DFT results

α-Al2O3(0001) slab with a fluorinated surface holding 10.2 F per nm², reaction Al(acac)2* + F* + Sn(acac)2(g) → Al(acac)3* + SnF(acac)(g) at a top Al atom (originally bonded to 3 F and 3 O), in a rebuilt form of the surface, 1.37 nm² cell / r²SCAN+rVV10 (remark: not checked against measurements; a state may be metastable; crowded by its periodic images; the starting site has a lower form; the surface has many rebuilt forms, and lower ones may exist) / reaction energy of the ligand uptake step: -0.06 eV